When BeTe [F-43m] (temperature: 300) is calculated with Boltzmann equation in PET-MAD, on a structure that the potential relaxed and DFT didn't, the average κL at 300 K (MLIP, BTE) is 74.89 W m-1 K-1, the maximum directional lattice thermal conductivity κ_lat at T = 300 K (BTE with MLIP force constants) is 74.89 W m-1 K-1, the smallest principal value of the MLIP-based BTE lattice thermal conductivity tensor at 300 K is 74.89 W m-1 K-1, the ratio of κL along the most conductive direction to that along the least conductive at 300 K (Boltzmann transport, ML interatomic potential) is 1.00, the κL,avg (300 K, isotopically pure, BTE, MLIP) is 122.83 W m-1 K-1 and the average phonon broadening relative to mode frequency at 300 K from the BTE with a machine-learning force field is 0.31 %.